{"compound": "Cr2OsC", "space_group": "R-3m", "method": "r²SCAN", "maximum magnetic moment on an individual atom [μ_B]": 1.07, "saturation magnetization [T]": 0.00, "Fermi-level spin polarization magnitude [%]": 0.00, "lowest energy among non-FM spin configurations, referenced to FM [meV per magnetic atom]": -27}
{"compound": "Y2Cr2S5", "space_group": "Pca21", "method": "r2SCAN+rVV10", "maximum magnetic moment on an individual atom [μ_B]": 3.34, "saturation magnetization [T]": 0.00, "lowest energy among non-FM spin configurations, referenced to FM [meV per magnetic atom]": -34}
{"compound": "Ru2P2Se", "space_group": "C2/m", "method": "r2SCAN+rVV10", "maximum magnetic moment on an individual atom [μ_B]": 0.25, "saturation magnetization [T]": 0.01, "Fermi-level spin polarization magnitude [%]": 11}
{"compound": "BaBi3Fe5K2MnO15", "space_group": "P-1", "method": "r²SCAN", "maximum magnetic moment on an individual atom [μ_B]": 3.64, "saturation magnetization [T]": 0.00, "lowest energy among non-FM spin configurations, referenced to FM [meV per magnetic atom]": -333}